Calculated properties

Task: estimate the r2SCAN meta-GGA result for KMgAlH6 (I4/mmm, no. 139) (species: H2, start: crystal) (remark: the crystal is unstable).
Answer: mean ΔE for complete H2 loss 0.62 eV per molecule

Task: estimate the r2SCAN+rVV10 result for PbB2O3F2 (Pmn21, no. 31).
Answer: formation enthalpy -2.60 eV atom⁻¹

In the lab, U3As4 (I-43d) shows a saturation moment per atom of 0.733 μB (Th3P4 type).
Task: estimate the r2SCAN meta-GGA result for Th3P4-type U3As4 (I-43d).
Answer: net spin moment 0.86 μ_B/atom

Task: estimate the r2SCAN meta-GGA result for YPt2Al (Pnma, no. 62).
Answer: cell volume per atom 18.2 Å³ per atom

Task: estimate the r2SCAN meta-GGA result for AcCuSn (P-6m2, no. 187).
Answer: modulus of rigidity (G) 34.1 GPa and Young modulus 87.4 GPa

Task: estimate the r2SCAN+U result for Na3Mn2Sb3O12 (P2, no. 3).
Answer: formation enthalpy -1.81 eV atom⁻¹

Task: estimate the r2SCAN+rVV10 result for Sr2ScO3I (P4/nmm, no. 129).
Answer: net spin moment 0.00 μ_B/atom

Q: What does r2SCAN+U give for Fe3PdF12 (C2/c)?
A: The cell volume per atom is 12.6 Å³ per atom.

Q: What does r2SCAN+U give for NaFeRhO4 (Pc, no. 7)?
A: The maximum local magnetic moment is 3.91 μB, the μ_0M is 0.00 T and the ferromagnetic stabilization energy relative to the lowest competing magnetic order is -20.2 meV per magnetic atom.

Q: What does r2SCAN+U give for TlFe(SO4)2 (C2/m, no. 12)?
A: The maximum local magnetic moment is 4.06 μB, the μ_0M is 0.00 T and the ferromagnetic stabilization energy relative to the lowest competing magnetic order is -9 meV per magnetic atom.

Task: estimate the r2SCAN+U result for Rb2UTcO6 (Fm-3m, no. 225).
Answer: cell volume per atom 14.2 Å³ per atom

Task: estimate the r2SCAN meta-GGA result for Y4Rh9Si5 (R-3m, no. 166).
Answer: net spin moment 0.00 μ_B/atom